We ran transition-state theory on optB88-vdW//r2SCAN+rVV10 on the reaction O-H* + RuCp2 → O-Ru(C5H5)* + CpH (RuCp2 = bis(cyclopentadienyl)ruthenium) on amorphous SiO₂ dried to 1.4 free OH per nm², with strained Si atoms exposed (cell footprint 1.45 nm², gas pressure set to 10 Pa) (remark: r2SCAN+rVV10 missed its lab check on sticking probabilities; one patch of a glass that a learned potential made; the slab has a lower form) and found that its log10 of the net rate per site in s⁻¹, ignoring competing reactions (150 °C) is -14.2, its log10 of the net rate per site in s⁻¹, ignoring competing reactions (250 °C) is -10.5, its log10 of the net rate per site in s⁻¹, ignoring competing reactions (350 °C) is -8.1 and its log10 of the net rate per site in s⁻¹, ignoring competing reactions (450 °C) is -6.5.